Computed values

[DFT (r2SCAN)] hexagonal HoMgIn [P-62m], (10-10) slab, HoMgIn-terminated, with Mg beneath: work function = 3.6 eV
[DFT (r2SCAN)] Pd3Pb2Se2 [R-3m], (10-11) surface, ending in half a plane of PdPb over Se: work function = 4.6 eV
[DFT (r2SCAN)] Heusler Cu2HfAl [Fm-3m], (111) surface, ending in Cu over Al: work function = 3.7 eV
[DFT (r2SCAN)] Mg3In [P63/mmc], (0001) surface, ending in Mg3In over Mg3In: work function = 3.7 eV
[DFT (r2SCAN)] tetragonal SrMnNiP2 [I-4m2], (0 0 1) slab, terminated by half a layer of Sr, with P beneath: work function = 1.6 eV
[DFT (r2SCAN)] β′-NbRu, (1 0 0) slab, terminated by half a layer of Ru, with Nb beneath: work function = 4.0 eV
[DFT (r2SCAN)] hexagonal ZrAgAl [P-6m2], (0001) slab, terminated by half a layer of Zr, with AgAl beneath: work function = 3.0 eV
[DFT (r2SCAN)] orthorhombic Y5Rh2In4 [Pbam], (1 1 0) slab, terminated by half a layer of In, with In beneath: work function = 3.8 eV